Simulation summary

Ti(0001) on SnO$_{2}$(110) by r2SCAN+rVV10 (remark: the interface didn't stay intact) → interfacial separation 0.87 Å
Bi(0001) on WO$_{3}$($\bar{1}$01) by r2SCAN+rVV10 → interfacial separation 1.74 Å